Calculated properties

[r²SCAN] In₂ZnRh₄Y (P4/mmm), (001) slab, terminated by 2 Rh, with ZnIn beneath: work function = 4.22 eV
[r²SCAN] MgYb₂S₄ thiospinel, (110) slab, YbMgS₂-terminated, with YbS₂ beneath: work function = 5.85 eV
[r2SCAN+rVV10] Mn₃TeS₈ (R3̄m), (0001) slab, terminated by 4 S, with Mn₃Te beneath: work function = 5.55 eV
[r²SCAN] Fe₂MgCu₃O₈ (R3̄m), (112̄0) slab, terminated by a half layer of Cu₂O₄, with CuMgFe₂O₄ beneath: work function = 5.91 eV
[r²SCAN] Ga₃RuY (Pm3̄m), (111) slab, terminated by 3 Y, with 3 Ga beneath: work function = 2.71 eV
[r²SCAN] BiAuZr₆ (Pm3̄), (110) slab, terminated by 2 Zr, with 2 Zr and 2 Zr beneath: work function = 3.36 eV
[r²SCAN] LaMgAg (P-62m), (0001) surface, ending in La3Ag over Mg3Ag2: work function = 2.76 eV
[r²SCAN] Rh4Zn2AlSn (P4/mmm), (101) surface, ending in half a plane of Zn over 2 Rh: work function = 4.42 eV
[r²SCAN] IrTa (Pmma), (001) slab, Ir-terminated, with 2 Ta beneath: work function = 4.69 eV
[r²SCAN] IrCo₃Sc₂ (R3̄m), (0001) slab, terminated by a half layer of Ir, with Sc beneath: work function = 3.43 eV
[r²SCAN] Pd₅CrAs (P4/mmm), (101) slab, terminated by a half layer of Pd, with Pd and Pd beneath: work function = 4.57 eV
[r²SCAN] GaMnV₆ (Pm3̄), (110) slab, terminated by a half layer of V, with 2 V and MnGa beneath: work function = 4.00 eV
[r²SCAN] AlPrGe (I4₁md), (112) slab, Ge-terminated, with Pr beneath: work function = 3.94 eV
[r²SCAN] PbAgEr (P6̄2m), (112̄1) slab, terminated by 2 Pb, with 2 Er beneath: work function = 4.08 eV
[r2SCAN+rVV10] SnCaP (P4/nmm), (110) slab, SnCaP-terminated, with SnCaP beneath: work function = 3.87 eV
[r²SCAN] Ir3Si7 (Im-3m), (211) surface, ending in 2 Si over Ir3Si3: work function = 4.69 eV
[r²SCAN] Ni5InP (P4/mmm), (001) surface, ending in 2 Ni over P: work function = 4.99 eV
[r²SCAN] Ni₃FeCa₂Ge₄ (P4̄m2), (100) slab, CaNi₂Ge₂-terminated, with CaFeNiGe₂ beneath: work function = 3.92 eV
[r²SCAN] TaNb5Sb2 (P-4m2), (100) surface, ending in half a plane of Nb over Nb2Sb: work function = 3.75 eV
[r²SCAN] SnCoTm (Pnma), (001) slab, Tm-terminated, with Sn beneath: work function = 2.45 eV
[r²SCAN] MgCaBa₄ (P4/mmm), (100) slab, terminated by Ca (out of Ba₂Ca), with Ba₂Mg beneath: work function = 2.81 eV
[r²SCAN] AlFe₆Ge (P4/mmm), (001) slab, FeGe-terminated, with 2 Fe beneath: work function = 4.50 eV
[r²SCAN] ZnNi₃B₂ (C2/m), (100) slab, Ni-terminated, with B beneath: work function = 4.56 eV
[r²SCAN] Ti₈S₃ (C2/m), (100) slab, Ti-terminated, with S (out of TiS), Ti and Ti beneath: work function = 3.57 eV